First-principles data

Within DD-PBE0 on HSE06 geometries, interstitial H next to interstitial H in monoclinic HfO2 (space group P21/c) (charge +1, spin 1/2, about C1 symmetry, nucleus: H with 1 O at 0.98 Å and 1 Hf at 2.37 Å, part of the defect, 3.11 Å from the atom with the most spin) (remark: this charge is never the stable one) is found to have a ¹H Fermi contact coupling of 0.42 MHz, an axial component b of the ¹H hyperfine tensor (with A∥ = a + 2b) of 1.19 MHz and a site spin magnetisation (Voronoi-cell integration) of 0.003 electrons.

Within r²SCAN-D4//ωB97X-D3(BJ), dissociative electron attachment to gas-phase CoClBr yielding Cl⁻ and CoBr (remark: not checked against measurements) is found to have a thermodynamic energy threshold E_thr at 0 K of 0.72 eV.

Substitutional Ti on the Zn site (TiZn) in ZnO (charge +2, atom: O with 1 Ti at 1.84 Å and 3 Zn at 2.10 Å, 1.8 Å from the defect) was studied in r²SCAN ΔSCF (remark: such values missed their lab check), where its ΔBE(O 1s) vs. defect-free bulk equals 1.61 eV, its initial-state contribution to the O 1s core-level shift relative to the perfect crystal equals 1.76 eV and its final-state term of the O 1s CLS (referenced to the defect-free bulk) equals -0.15 eV.

An O atom (bonded to 3 In and 1 Ga; 2.66 Å from the defect) at an O vacancy (charge +2; the missing O was bonded to 1 In and 2 Ga; nearest metals Ga at 2.1 Å, In at 2.4 Å, Ga at 2.6 Å, In at 3.3 Å and In at 3.3 Å) in a-In-Ga-O (cation ratio In:Ga = 2:1) was studied in LAK on r²SCAN geometries (remark: such values missed their lab check; a learned potential made the glass), where its oxygen-17 quadrupolar coupling C_Q equals -2.49 MHz.

Within harmonic transition-state theory on optB88-vdW//rev-vdW-DF2, the reaction Ir(cyclo[CH2CHCHCHCHCH])(EtCp)* → Ir(EtCp)* + cyclo[CH2CHCHCHCHCH]* on Ir(111) (remark: the same calculation in rev-vdW-DF2 missed its lab check on barriers) is found to have a log10 of the rate constant of the forward reaction in s⁻¹ at 200 °C of 6.7, a log10 of the rate constant of the forward reaction in s⁻¹ at 300 °C of 7.8, a log10 of the rate constant of the forward reaction in s⁻¹ at 400 °C of 8.6 and a log10(k_rev/s⁻¹) at 300 °C, per site at unit coverages of -0.9.

The initial uptake of bis(tert-butylimido)bis(dimethylamido)molybdenum after the inhibitor acetylacetone (enol) (100 Pa; a layer with a one-molecule gap in each cell wherever it stays) on bare Mo(110) vs. amorphous Si₃N₄, NH₂ and NH densities 4.3 and 4.3 nm⁻² (precursor at 10 Pa) was studied in transition-state theory on optB88-vdW//r²SCAN+rVV10 (no better than guessing on published processes) (remark: r2SCAN+rVV10 missed its lab check on sticking probabilities; first steps on ideal surfaces, not a film's selectivity; one patch of a glass that a learned potential made; the slab has a lower form; this approach missed its lab check on selectivity; uptake on Mo(110) may be too low), where its log10 of the uptake selectivity for Mo(110) over Si₃N₄ (ratio of rates) at 150 °C equals 15.7 and its log10 of the uptake selectivity for Mo(110) over Si₃N₄ (ratio of rates) at 250 °C equals 11.9.

WO₂Br(a) → WOBr(a) + O(a) on the W(110) facet was studied in optB88-vdW//rev-vdW-DF2 (remark: the same calculation in rev-vdW-DF2 missed its lab check), where its ETS − EIS, with the adsorbed reactant as initial state equals 0.16 eV.

Within ωB97M-V//ωB97X-D3(BJ), the splitting of a free CHClI molecule into neutral CHI and Cl fragments (remark: not checked against measurements; a ground state's spin is unsure) is found to have a BDE at 0 K of 3.73 eV.